Computed values

formula  case  theory  greatest force pulling the departing fragment back [eV/Å]  rise of the departing fragment at the greatest force [Å]
clean Ru(0001) surface after addition of 1.3 O/nm²  recoil ejection of RuO from the surface, outward normal recoil on the RuO moiety as a whole, bridging ligands shared with neighbours included, surface coordination 9 Ru-Ru/2 O-Ru, Ru 1.09 Å down from the highest atom, 0.76 nm² surface cell, 0 K, 10.3 eV, one trajectory, ejecta defined as the kicked atoms with ligands still bound, less any that have separated  r²SCAN molecular dynamics  4.91  0.65